DFT results

## orthorhombic ordered Mg0.5Zn0.5Se (1 0 0) surface (Pmn2_1, no. 31), 4.1 Å thick
HSEsol results
electron affinity: 3.08 eV

## monoclinic ordered Sn0.5Ge0.5Se0.5Te0.5 (0 1 0) surface (Cc, no. 9), 12.6 Å thick
DFT-PBEsol results
ionization potential: 4.69 eV

## Zr2VS4Te2, Bi substituting for Te (next to 2 V and 1 Zr) in a sheet, 1 in 6
DFT-r2SCAN results
density of states within about 0.4 eV of the Fermi level: 0.247 states/eV per atom
spin polarisation near the Fermi level: 64.11 %
net spin moment of the cell: 4.667 μB
largest spin moment on one atom: 1.734 μB

## hexagonal NiFe2Mn (11-20) surface (P-6m2, no. 187), 7.3 Å thick
DFT-PBEsol results
remark: doubtful
density of states within about 0.2 eV of the Fermi level: 1.238 states/eV per atom
spin polarisation near the Fermi level: -15.71 %
largest spin moment on one atom: 2.728 μB

## GaGeSe (R-3m), sheet, 1 layer
SCAN+rVV10 results
remark: doubtful: it includes the strain energy of another functional's geometry
energy of formation: -0.36 eV per atom

## rhombohedral ZnRh2Sr (10-10) surface (R-3m, no. 166), 7.6 Å thick
DFT-r2SCAN results
density of states within about 0.2 eV of the Fermi level: 0.972 states/eV per atom

## rhombohedral La3Ba (10-10) surface (R-3m, no. 166), 10.8 Å thick
DFT-r2SCAN results
mean distance to the nearest neighbour: 3.610 Å
distance between the film's outermost nuclei: 10.98 Å
shortest distance between two atoms: 3.377 Å

## beta-Y2Si2O7, Rh atom occupying a Si lattice site (RhSi), 1 in every 6 substituted
DFT (LDA) results
net spin moment of the cell: 1 μB
largest spin moment on one atom: 0.403 μB

## orthorhombic ZnSc3N (Imma, no. 74), neutral N vacancy (VN), cell size N_atoms = 30
DFT-r2SCAN results
mean outward shift of the defect site's first shell of neighbours: 0.050 Å
largest shift of a host atom: 0.066 Å

## HgRb2GeSe4, (001) surface slab, ~14 Å thick, indexed on the ordered crystal's axes, outermost Se replaced by Te
DFT-HSE06 results
remark: doubtful: the cells may differ in a second way, such as a distortion that only some of them made, so their differences needn't come from the stated change
ionization potential: 4.79 eV

## orthorhombic AlAu2 (0 0 1) surface (Pnma, no. 62), 4.4 Å thick
MS-B86bl results
work function: 4.68 eV

## monoclinic CoY3Te (0 1 0) surface (P2_1/m, no. 11), 5.8 Å thick
DFT-PBEsol results
mean distance to the nearest neighbour: 2.608 Å
distance between the film's outermost nuclei: 4.641 Å
shortest distance between two atoms: 2.270 Å

## orthorhombic Sc2SSe2 (Immm, no. 71)
DFT-HSE06 results
energy of formation: -2.00 eV per atom

## monoclinic Ni2Co5 (0 0 1) surface (C2/m, no. 12), 16.2 Å thick
DFT-r2SCAN results
net moment: 1.54 μB per atom

## Ta5Ru (C2/m), (100) surface, 19.4 Å film
MACE-MPA-0 (machine-learned potential) results
surface energy: 2.90 J/m²

## ZrCd3 (Pm-3m), neutral Cd-on-Zr antisite, 32-atom cell, Cd-rich
DFT-r2SCAN results
defect formation energy: 0.41 eV